crystal	case	theory	remark	result
gas-phase dissociative electron attachment e⁻ + Si2H5(NiPr2) → SiH3SiH2N(CH(CH3)2)CHCH3 + CH3⁻	parent molecule: (diisopropylamino)disilane	B2GP-PLYP-D3(BJ)//ωB97X-D3(BJ)	not checked against measurements	minimum energy thermochemically required for the reaction at 0 K 3.34 eV
H-covered GaN(0001), strained by −3.0% in its plane	reaction H* + H* → H2(g) (recombinative desorption) at two neighbouring top atoms (Ga-H and Ga-H), H on three top atoms in four, 0.99 nm² cell	HSE06-D3(BJ)//r²SCAN+rVV10	r2SCAN+rVV10 missed its lab check on barriers	activation energy Ea 2.73 eV; barrier for the back reaction of the adsorbed products 0.39 eV
wurtzite GaN doped with 8.33% Sc on the cation sites	(0001) film at -2% biaxial strain, one quasi-random Ga44Sc4N48 cell, uniform polarization reversal through the layered hexagonal structure	GGA-PBEsol	-	Ps = ΔP/2 along the c axis 138.7 μC/cm²
Pca2₁ ZrO2	(011) film at +1% biaxial strain	r²SCAN+rVV10	not checked against measurements	mean static dielectric constant at fixed strain 26.0; film k value (static, out-of-plane, fixed strain) 27.7; direction-averaged optical permittivity 5.06; κ along the long axis a (static, fixed strain) 22.1; εb at fixed strain (static) 27.9; εcc(0) at fixed strain, c being the polar axis 28.1
NH2- and NH-covered beta-phase Si3N4(0001) (6.0 and 6.0 per nm², respectively)	N atom (in H7HfIN3Si; bonded to H, Si and Hf) of the adsorbed product of the step Hf-N-H* + SiH2I2 → Hf-N-SiH2I* + HI (earlier: HfCl4 binds at N-H and loses Cl as HCl, then NH3 replaces the grafted group's Cl with NH2, releasing HCl (three times)), coverage 0.67 per nm²	r²SCAN+rVV10	the product may have lower forms	nitrogen–hydrogen bond length 1.01 Å; nitrogen–silicon bond length 1.68 Å; nitrogen–hafnium bond length 2.15 Å; z − z(top heavy atom of the adsorbate-free surface) 1.8 Å
OH-terminated amorphous HfO2 (6.7 OH nm⁻²)	reaction O-H* + Hf(NEtMe)4 → O-Hf(NEtMe)3* + HNEtMe (Hf(NEtMe)4 = tetrakis(ethylmethylamido)hafnium) at a full inhibitor layer of bis(dimethylamino)dimethylsilane (bound by SiMe2(NMe2)2 + H* → SiC4H12N* + C2H7N; 1.7 per nm²), less one molecule per cell,, 1.19 nm² cell, gas at 10 Pa	transition-state theory on r²SCAN+rVV10	not checked against measurements; one patch of a glass that a learned potential made; other bonds change too; with estimated vibrations	log10 of the backward rate constant (s⁻¹) at 250 °C 13.0; log10 of the reaction probability per impingement at T = 250 °C 0.0
clean Al(111) surface after uptake of 10.9 Cl atoms/nm²	removal of one surface atom as AlCl2(g), 0.83 nm² cell	RPBE//r²SCAN+rVV10	not checked against measurements; a rebuilt layer, which a real surface needn't reach; an upper bound	E_rem, lowest value among the sites found, any ligands sourced from the surface 1.72 eV
bare CoSi2(111), ending in a Si-Co-Si trilayer	surface Si atom (bonded to 3 Co and 2 Si, and to N of the adsorbate; level with the adsorbate-free surface's top heavy atom; one of 2 alike) beside intact adsorbed SiH(NMe2)3, coverage 0.91 per nm²	r²SCAN+rVV10	at best metastable, as a reacted form is lower	shortest Si–Co bond length 2.28 Å; distance from Si to its farthest bonded Co neighbor 2.29 Å; shortest Si–Si bond length 2.55 Å; max. Si-Si bond distance 2.61 Å; interatomic distance of the Si-N bond (substrate to adsorbate) 2.09 Å
the gas-phase dissociative ionization e⁻ + c-C4F7 → c-C4F6⁺ + F + 2 e⁻	parent molecule: heptafluorocyclobutyl radical	ωB97M-V//ωB97X-D3(BJ)	not checked against measurements	minimum energy thermochemically required for the reaction at 0 K 13.24 eV
a free-standing (001) film of 2 cation layers cut from tetragonal (P42/nmc) Hf0.5Zr0.5O2	indexed on a 3.6 × 3.6 × 5.2 Å cell, Hf and Zr in alternate planes, in-plane lattice relaxed, with areas as cut, bare, held to its symmetry	PBEsol on r²SCAN+rVV10 geometries	not checked against measurements; keeps its phase only while its symmetry is held	γ_surf (mean of both faces) 0.70 J/m²; E − E(bulk monoclinic P21/c) 668.0 meV per cation; size of the vacuum-level shift from one face to the other 0.00 eV
surface decomposition of CH3CH2CH2* to CH3CHCH2* + H* on the Si termination of TiSi2(111) in the C54 phase	-	harmonic transition-state theory on rev-vdW-DF2	this method missed its lab check on barriers	log10 of the forward rate constant in s⁻¹ at 200 °C 0.8; log10 of the forward rate constant in s⁻¹ at 300 °C 2.9; log10 of the forward rate constant in s⁻¹ at 400 °C 4.5; log10 of the site-normalized backward rate constant in s⁻¹ at unit coverages, 300 °C 6.4
Ti(0001) with adsorbed SiH2Cl2 and no other surface species or termination layer	coverage 0.84 per nm², reacted: split into SiH (on Ti), H (on Ti) and 2 × Cl (on Ti), 1 Si-H and 2 Si-Cl bonds opened	r²SCAN+rVV10	the slab's magnetism is unchecked; the slab's magnetism is probably much exaggerated	closest bonding distance of adsorbate Si to surface Ti 2.49 Å; closest bonding distance of adsorbate Cl to surface Ti 2.47 Å; closest bonding distance of adsorbate H to surface Ti 1.95 Å